1. D023-Ga3Zr: DFT-r2SCAN density ρ 7.32 g cm⁻³, energy relative to competing phases -40 meV atom⁻¹, cohesive energy Ec 4.07 eV per atom, DOS at EF 0.21 per eV per atom
2. LiSiBO4 (Pc): DFT-r2SCAN density ρ 2.78 g cm⁻³, cohesive energy Ec 6.12 eV per atom
3. HgCs2F4 (I4/mmm): rev-vdW-DF2 density ρ 5.71 g cm⁻³, energy relative to competing phases -6 meV atom⁻¹
4. YOF (P-3m1): DFT-r2SCAN density ρ 5.08 g cm⁻³, energy relative to competing phases 25 meV atom⁻¹, cohesive energy Ec 6.80 eV per atom; vs experimental value: YOF (rhombohedral, R-3m): density = 5.23 g/cm³ (powder, X-ray density, X-ray diffraction)